Calculated properties

Sc4RhPd3 [P4/mmm], (110) surface, 9.1 Å film by DFT-HSE06 → density of states within about 0.2 eV of the Fermi energy 0.464 states/eV per atom
(100)-oriented SrAuBi2 surface [P4/nmm], 4.7 Å film by DFT-r2SCAN → surface energy 0.41 J m⁻²
Pd4Pt2AlIn [I4/mmm] by r²SCAN+D3(BJ) → volume 15.1 Å³ per atom
La6SbTe3S2 [C2/m] by BEEF-vdW (remark: doubtful: it includes the strain energy of another functional's geometry) → formation energy per atom -1.72 eV per atom